Calculated properties

We ran r2SCAN on AlIn4P4Sb (#160) and found that its calculated band gap is 0.00 eV.
We ran DD-RSH-CAM on PtRb2Se2 (#71) (lattice fixed to that of Rb2PtS2) and found that its calculated band gap is 2.75 eV.
We ran LDA (VWN) on Fe3WSi2 (#123) and found that its calculated band gap is 0.00 eV.
When Hg3Pb2Se5 (R3m) is calculated with HSE06, the calculated band gap is 0.59 eV.